First-principles data

[r²SCAN ΔSCF on r²SCAN+rVV10 geometries] hydroxylated monoclinic HfO2(001), with 7.6 bridging OH per nm², surface Hf atom (bonded to 6 O; 1.5 Å below the adsorbate-free surface's top heavy atom) beside reacted Zr(NMe2)4 (turned into C8H26N4Zr (with H2 from the slab, on O)), coverage 0.95 per nm² (remark: its lab check passed, but had no case like this; its calibration, in a metal, may not carry over; other products may be lower; less sure for a transition metal in a compound): Hf 4f7/2 core ionization energy (relative to the vacuum level of the surface with no adsorbate, calibrated using one experimental peak) = 21.06 eV